Relaxed structures from a DFT study of Si on Hf's site next to Si on Hf's site in HfSiO4 (I41/amd)

They can include metastable forms, forms that only their symmetry keeps from distorting, and reference structures, such as a clean host or a free molecule. Many lattices were held, and may come from another functional. Learned potentials proposed many of the starting structures, and made any amorphous part.

A supercell with the defect (28 Hf, 120 O and 32 Si atoms, charge +3, net moment 3 μB), relaxed in HSE06:
180
Lattice="9.8718 3.2906 8.9562 3.2906 -9.8718 -8.9562 -3.2906 9.8718 -8.9562" pbc="T T T"
O -0.025 0.425 -16.779
Si -0.062 1.627 -15.665
O 1.222 -1.717 -15.319
O 1.286 1.513 -14.734
O 2.967 -0.401 -13.671
Si 1.671 0.627 -13.454
O 0.362 -0.383 -13.208
O -0.065 3.587 -13.19
Si 3.256 -1.689 -12.644
O 2.075 -4.923 -12.271
O 2.015 1.513 -12.163
O 4.647 1.641 -12.102
O 4.51 -1.6 -11.634
O 2.076 -1.714 -11.538
Si 3.287 -4.937 -11.189
Si 3.345 1.618 -11.206
Hf 0.151 5.202 -11.056
O 6.674 0.413 -10.753
O -0.197 2.898 -10.771
O 6.679 2.866 -10.76
O -0.053 0.294 -10.637
O 3.294 -6.154 -10.108
O 3.307 -3.732 -10.098
O 3.283 0.42 -10.085
O 3.233 2.861 -10.143
Hf 3.312 -8.24 -9.7
Hf 3.279 -1.649 -9.67
Si -0.034 1.567 -9.712
Si 6.609 1.644 -9.691
Hf 3.347 4.904 -9.675
O 5.36 -1.63 -9.305
O 5.381 4.917 -9.34
O -1.214 5.014 -9.335
O 1.211 4.981 -9.271
O 1.216 -1.722 -9.238
O 1.188 1.72 -8.659
O 5.366 -4.898 -8.593
O 5.368 1.646 -8.645
O 7.807 1.625 -8.59
O -1.211 8.238 -8.648
Hf 3.28 -4.964 -8.229
Si 6.547 -1.61 -8.206
Hf 3.282 1.635 -8.24
Si 6.582 4.937 -8.247
Si -0.034 4.953 -8.195
O 3.345 -7.016 -7.781
O 3.329 -2.892 -7.768
O 3.279 -0.446 -7.79
O 3.282 3.728 -7.823
O 3.295 6.147 -7.808
O 6.519 3.714 -7.179
O 6.506 6.155 -7.183
O 6.569 -2.823 -7.123
O 6.562 -0.411 -7.119
O -0.049 3.735 -7.138
O -0.019 6.162 -7.128
Hf 0.01 8.232 -6.761
Hf 6.589 -4.828 -6.742
Si 3.296 -1.659 -6.714
Hf 0.001 1.652 -6.727
Hf 6.579 1.656 -6.725
Si 3.263 4.934 -6.729
O 2.095 -4.937 -6.305
O 2.074 1.66 -6.337
O 4.507 1.664 -6.325
O 8.665 1.702 -6.266
O 2.063 8.249 -6.281
O 4.508 8.239 -6.304
O 4.57 -5.009 -6.196
O 8.519 4.957 -5.776
O 2.049 4.948 -5.651
O 2.091 -1.661 -5.623
O 4.506 -1.645 -5.623
O 8.644 -1.637 -5.614
O 4.469 4.93 -5.649
Si 9.914 1.611 -5.25
Si 3.288 1.673 -5.254
Hf 6.543 4.895 -5.345
Si 3.287 -4.94 -5.222
Hf 6.581 -1.589 -5.205
Hf -0.014 4.941 -5.215
Si 3.293 8.239 -5.224
O 6.544 6.963 -4.856
O 6.509 -6.152 -4.822
O 6.588 -3.694 -4.813
O 0.018 0.435 -4.823
O 6.587 0.457 -4.813
O 0.001 2.864 -4.825
O 6.595 2.887 -4.814
O 0.027 7.046 -4.824
O 3.294 0.459 -4.169
O 3.279 2.878 -4.16
O 3.297 -3.777 -4.086
O 9.88 -3.726 -4.138
O 9.846 0.474 -4.113
O 3.32 7.034 -4.132
O 3.3 9.458 -4.147
Hf 3.3 -1.569 -3.768
Hf 3.259 4.949 -3.751
Si 6.552 8.159 -3.776
Si 6.601 -4.862 -3.711
Hf 9.868 -1.638 -3.71
Si 0.015 1.649 -3.741
Si 6.598 1.672 -3.736
O 1.251 -1.644 -3.312
O 5.364 -1.646 -3.317
O 7.788 -1.635 -3.317
O 5.332 4.914 -3.335
O 1.204 4.951 -3.323
O 7.744 5.063 -3.26
Si 8.759 6.293 -3.166
O 7.948 7.766 -2.844
O 7.816 -4.969 -2.682
O 5.369 -4.929 -2.66
O 1.223 1.651 -2.655
O 5.384 1.663 -2.661
O 7.82 1.687 -2.663
O 5.464 8.215 -2.6
Hf 3.294 1.695 -2.261
Hf 9.916 -4.945 -2.249
Si 6.58 -1.653 -2.234
Hf 9.874 1.633 -2.155
Si 6.438 4.932 -2.187
Hf 3.278 8.243 -2.246
O 9.869 -2.872 -1.829
O 3.302 -2.748 -1.83
O 9.867 -0.453 -1.825
O 3.321 -0.362 -1.839
O 3.267 3.751 -1.829
O 3.296 6.176 -1.818
O 6.584 -2.888 -1.177
O 6.576 -0.443 -1.152
O 6.562 3.716 -1.154
O 6.651 10.244 -1.193
O 6.534 6.155 -1.126
Hf 6.589 1.627 -0.771
Si 9.869 -1.662 -0.747
Si 3.305 -1.535 -0.732
Si 3.268 4.958 -0.747
Hf 6.505 8.233 -0.633
O 4.527 1.672 -0.363
O 11.104 -4.915 -0.341
O 2.093 1.637 -0.345
O 8.641 1.554 -0.292
O 4.486 8.229 -0.312
O 4.527 -1.673 0.317
O 11.08 -1.658 0.341
O 8.656 -1.64 0.334
O 4.491 4.931 0.343
O 8.631 4.957 0.337
Hf 6.59 -1.659 0.746
Si 3.319 1.545 0.716
Hf 6.585 11.54 0.739
Si 9.865 1.617 0.779
Hf 6.596 4.927 0.777
O 6.563 0.417 1.171
O 6.624 2.865 1.152
O 6.575 7.021 1.19
O 6.537 9.437 1.171
O 3.422 2.953 1.625
O 3.356 0.329 1.709
O 9.869 2.861 1.822
O 9.867 0.421 1.883
Hf 9.866 -1.653 2.211
Si 6.676 1.643 2.2
Si 6.567 8.239 2.275
O 7.781 4.938 2.647
O 5.343 4.925 2.678
O 7.818 1.637 3.327
O 5.361 1.725 3.27
O 7.782 8.263 3.343
Si 6.581 4.935 3.741
Hf 9.888 1.652 3.756
O 9.953 -0.46 4.196
O 6.566 3.694 4.786
Hf 6.579 1.642 5.294
O 8.695 1.623 5.63
O 8.673 4.927 6.296
Si 9.898 1.622 6.715
O 9.879 2.827 7.801

A supercell with the defect (28 Hf, 120 O and 32 Si atoms, charge +3, net moment 1 μB), relaxed in HSE06:
180
Lattice="9.8718 3.2906 8.9562 3.2906 -9.8718 -8.9562 -3.2906 9.8718 -8.9562" pbc="T T T"
O 0.256 0.437 -16.571
Si 0.564 1.654 -15.518
O 1.243 -1.751 -15.309
Si 3.601 1.093 -14.301
O -0.344 1.556 -14.142
O 3.281 -0.499 -13.878
O -0.07 3.764 -13.012
Si 3.269 -1.691 -12.707
O 3.91 1.54 -12.636
Si -0.169 2.153 -12.485
O 2.09 -4.973 -12.26
O 1.43 1.694 -12.193
O 2.046 -1.65 -11.649
O 4.482 -1.635 -11.642
Si 2.844 1.645 -11.365
Si 3.298 -4.955 -11.169
Hf -0.04 5.017 -11.145
O 6.496 0.459 -10.832
O -0.211 2.821 -10.809
O 6.495 2.855 -10.828
O 3.158 2.858 -10.288
O 3.09 0.45 -10.248
O 3.282 -3.722 -10.111
O 3.313 -6.157 -10.049
Hf 3.263 -1.631 -9.738
Si -0.085 1.59 -9.693
Si 6.525 1.659 -9.721
Hf 3.303 4.912 -9.714
Hf 3.349 -8.224 -9.628
O 1.208 -1.703 -9.268
O 5.344 -1.61 -9.325
O -1.217 4.942 -9.279
O 1.204 4.893 -9.322
O 5.411 4.924 -9.271
O 1.163 1.695 -8.655
O 5.309 1.667 -8.655
O 7.758 1.683 -8.66
O 5.368 -4.869 -8.614
O -1.19 8.25 -8.632
Hf 3.228 1.638 -8.301
Hf 3.297 -4.932 -8.179
Si 6.556 -1.586 -8.243
Si 0.007 4.883 -8.214
Si 6.636 4.943 -8.197
O 3.273 -0.424 -7.855
O 3.309 -2.864 -7.785
O 3.294 3.707 -7.847
O 3.299 6.124 -7.814
O 3.504 -7.018 -7.623
O 6.562 -0.383 -7.155
O 6.572 -2.79 -7.149
O -0.003 3.698 -7.111
O 6.649 3.75 -7.087
O 0.038 6.099 -7.141
O 6.665 6.135 -7.08
Hf 6.573 -4.791 -6.757
Hf 0.027 8.106 -6.789
Si 3.282 -1.622 -6.738
Hf -0.017 1.637 -6.7
Hf 6.554 1.666 -6.74
Si 3.283 4.91 -6.738
O 8.66 1.627 -6.371
O 2.1 -4.946 -6.289
O 2.071 1.643 -6.344
O 4.506 1.678 -6.322
O 2.084 8.178 -6.319
O 4.516 8.207 -6.298
O 4.553 -4.948 -6.207
O 5.407 -8.023 -5.856
O 2.066 -1.62 -5.65
O 4.494 -1.598 -5.65
O 8.658 -1.614 -5.632
O 2.093 4.909 -5.632
O 4.513 4.922 -5.647
Si 9.876 1.547 -5.321
Si 3.283 1.664 -5.259
Si 3.286 -4.907 -5.195
Hf 6.58 -1.557 -5.231
Hf 0.002 4.893 -5.209
Hf 6.5 4.947 -5.241
Si 3.292 8.207 -5.232
O 6.718 -6.015 -4.855
O 6.589 -3.619 -4.82
O -0.012 0.425 -4.797
O 6.592 0.489 -4.837
O 0.005 2.838 -4.797
O 6.662 2.911 -4.804
O -0.001 6.982 -4.833
O 6.621 7.014 -4.798
O 3.277 0.459 -4.161
O 9.941 2.747 -4.198
O 3.293 2.872 -4.157
O 3.243 9.441 -4.164
O 3.268 -3.701 -4.126
O 9.869 -3.735 -4.121
O 9.867 0.439 -4.15
O 3.303 7.001 -4.143
Hf 3.286 -1.607 -3.756
Si 6.589 -4.77 -3.699
Hf 9.877 -1.66 -3.715
Si 0.004 1.633 -3.702
Si 6.61 1.684 -3.736
Hf 3.291 4.93 -3.714
Si 6.573 8.241 -3.721
O 7.98 5.033 -3.36
O 1.19 -1.611 -3.322
O 5.367 -1.612 -3.332
O 7.798 -1.62 -3.318
O 1.226 4.915 -3.3
O 5.489 4.933 -3.342
O 5.332 -4.913 -2.712
O 5.385 1.678 -2.674
O 5.349 8.238 -2.656
O 7.797 -4.869 -2.639
O 7.809 1.628 -2.643
O 1.215 1.652 -2.612
O 7.778 8.265 -2.629
Hf 3.309 1.65 -2.275
Si 6.712 4.961 -2.255
Hf 3.275 8.225 -2.257
Hf 9.9 -4.925 -2.228
Si 6.579 -1.637 -2.243
Hf 9.852 1.637 -2.163
O 3.313 -0.415 -1.852
O 9.891 -2.872 -1.808
O 3.277 -2.833 -1.841
O 9.885 -0.453 -1.821
O 3.293 3.724 -1.82
O 3.309 6.15 -1.841
O 9.733 3.581 -1.651
O 6.572 -2.874 -1.177
O 6.681 3.737 -1.182
O 6.625 6.163 -1.17
O 6.573 10.327 -1.155
O 6.584 -0.439 -1.146
Si 3.303 -1.62 -0.768
Hf 6.607 1.639 -0.764
Si 3.286 4.947 -0.751
Si 9.89 -1.656 -0.73
Hf 6.561 8.238 -0.742
O 4.545 1.64 -0.377
O 4.48 8.267 -0.361
O 11.157 -4.947 -0.288
O 2.126 1.55 -0.302
O 8.634 1.547 -0.284
O 4.517 -1.678 0.31
O 4.5 4.944 0.337
O 8.677 -1.668 0.354
O 11.101 -1.66 0.36
O 8.625 4.965 0.395
Hf 6.598 -1.663 0.737
Si 3.373 1.576 0.717
Hf 6.584 11.522 0.734
Si 9.864 1.621 0.768
Hf 6.587 4.936 0.751
O 6.581 9.437 1.142
O 6.544 0.406 1.174
O 6.499 2.85 1.18
O 6.543 7.008 1.162
O 3.375 2.954 1.645
O 9.843 2.851 1.831
O 3.548 0.412 1.859
O 9.868 0.429 1.87
Si 6.507 1.618 2.236
Si 6.579 8.228 2.239
Hf 9.877 -1.634 2.256
O 5.308 4.94 2.699
O 7.754 4.923 2.665
O 5.227 1.557 3.323
O 7.795 8.22 3.323
O 7.689 1.652 3.353
Hf 9.864 1.655 3.729
Si 6.554 4.928 3.75
O 9.859 -0.421 4.154
O 6.513 3.698 4.813
Hf 6.608 1.643 5.248
O 8.626 1.665 5.653
O 8.66 4.918 6.33
Si 9.862 1.674 6.73
O 9.864 2.879 7.841
